DFT results

* Ca4HoO(BO3)3 (Cm): hybrid DFT (HSE06) high-frequency dielectric constant 2.89, refractive index 1.70, birefringence δ 0.038, R (below Eg) 0.067, electronic polarisability 20.4 Å³ per formula unit
* 1T-TiS2 (P-3m1, no. 164): r2SCAN+rVV10 ΔHf -1.51 eV atom⁻¹ [lab value: formation enthalpy = -407.1 kJ/mol (A (low-temperature solid), 298 K)]
* InWO4 (Cmmm, no. 65): r2SCAN+U and HSE06 high-frequency dielectric constant 4.77, vibrational part of the static dielectric constant 19.6, refractive index 2.18, birefringence δ 0.285, R (below Eg) 0.138, electronic polarisability 9.66 Å³ per formula unit
* Ga4AsP3 (P-43m): DFT (r2SCAN) maximum phonon frequency 384 cm^-1, highest LO phonon frequency at Γ 384 cm^-1, average phonon frequency 233 cm^-1, TD derived from the average phonon frequency 447 K, maximum phonon gap 55 cm^-1, E_ZPE 43.3 meV/atom
* MgMnGa4Se8 (C2, no. 5), calculated at 300 K: r2SCAN+rVV10 median mean free path of heat-carrying phonons 84 nm, median phonon group velocity (heat-carrying modes) 2.1 km/s, thermal-conductivity-weighted median phonon lifetime 41 ps
* SnBSe3 (P1): r2SCAN and r2SCAN+rVV10 static dielectric constant κ 18.4
* CoTiO3 (R-3), at 600 K: r2SCAN+U force from third-order IFCs as % of that from second-order IFCs at classical thermal displacements 21, percent 4-phonon contribution to τ⁻¹ of heat-carrying phonons 11, percentage of κ_lat carried by phonon coherences 16
* HgS (P63/m): r2SCAN+SOC (remark: The undoped crystal's own electrons and holes change the coefficient by 10 μV/K or more up to 10¹⁸ per cm³ at 300 K, up to 10¹⁹ at 600 K and up to 10²⁰ at 900 K, and the second set's often at heavier doping and lower temperature too. Those values, of which some even have their sign reversed, hang on the gap, and on giving electrons and holes the same relaxation time. r2SCAN usually makes a gap too narrow. HSE06 gives these bands a gap of 0.67 eV) Seebeck coefficient S (undoped, DOS scattering, 300 K) -186 uV/K, Seebeck coefficient S (undoped, DOS scattering, 600 K) -110 uV/K, Seebeck coefficient S (undoped, DOS scattering, 900 K) -87 uV/K